Computed values

Crystal  Space group  Case  Functional  Remark  Density of states within about 0.2 eV of the Fermi energy [states/eV per atom]
Au₅Zn₂(100)  C2/c  12.7 Å slab  r²SCAN  -  0.323
VWSi₄  P4/mmm  -  LDA  -  0.314
Sc₅As₄S  I4/m  -  LDA  -  0.222
Ag₅Sn(100)  Cmmm  8.4 Å slab  r2SCAN+D3(BJ)  -  0.277
Rh4NiZn  C2/m  (010) surface, 3.9 Å film  LDA  doubtful  2.063
PdNiSb  F-43m  (110) surface, 8.3 Å film  LDA  -  0.772
HfTaN(100)  P4/nmm  6.5 Å slab  HSE06  -  0.516
ZrPd2In  -  (110) film, about 7 Å thick, with Ga for the outermost In  BLYP  doubtful  0.706